First-principles data

We ran DFT (r2SCAN) on Mg3NiRh2Sn3 (P-62m) and found that its average Bader volume per Mg atom is 5.9 Å^3, its average Bader volume per Ni atom is 16.8 Å^3, its average Bader volume per Rh atom is 26.6 Å^3 and its average Bader volume per Sn atom is 23.4 Å^3.
When Cs3Sr2I2Cl5 (I4/mmm) is calculated with r²SCAN+rVV10, the average Bader volume per Cs atom is 41.8 Å^3, the average Bader volume per Sr atom is 18.1 Å^3, the average Bader volume per I atom is 62.2 Å^3 and the average Bader volume per Cl atom is 36.6 Å^3.
We ran DFT (r2SCAN) on AuHf4S8 (F-43m) and found that its average Bader volume per Au atom is 24.6 Å^3, its average Bader volume per Hf atom is 12.5 Å^3 and its average Bader volume per S atom is 26.9 Å^3.
We ran r²SCAN+rVV10 on ordered Rb2Ge0.5Si0.5Se3 (Cm) and found that its average Bader volume per Rb atom is 29.6 Å^3, its average Bader volume per Ge atom is 16.0 Å^3, its average Bader volume per Si atom is 8.7 Å^3 and its average Bader volume per Se atom is 42.4 Å^3.